Simulation summary

crystal	symmetry	system	functional	remark	theoretical smallest valence-to-conduction band gap at the same k-point [eV]
indium beta-alumina (Al11InO17)	-	-	HSE06	-	4.829
TiZr2S2Se4	P3m1, trigonal	(0001) biaxial strain, ε = +1%	rVV10	doubtful: the gap is so narrow that the bands may be crossed or inverted	0.211
CrW2Se4Te2	P3m1, trigonal	external pressure of 8 GPa	r2SCAN	-	0.844
AtIBr2	Cmc21	-	r²SCAN+D4	-	1.465